DFT results

Crystal  Symmetry  Case  Method  Energy relative to the R3 order with 46% unlike pairs [meV/atom]
Mg2HfGeO6  R3, #146  R3 site ordering, fraction of unlike pairs = 54%  r2SCAN meta-GGA  20.96